## a-InGaZnO4 model prepared by cooling at 270 K/ps, Ga atom (bonded to 4 O; 3.71 Å from the defect) at an O vacancy holding one H (charge +1; as H on metal; the missing O was bonded to 2 In and 1 Zn; nearest metals Zn at 1.9 Å, In at 2.1 Å, In at 2.3 Å, Ga at 3.2 Å and Ga at 3.3 Å)
LAK on r²SCAN geometries results
remark: such values missed their lab check; a learned potential made the glass
⁷¹Ga quadrupole coupling C_Q (eQV_zz/h): 19.0 MHz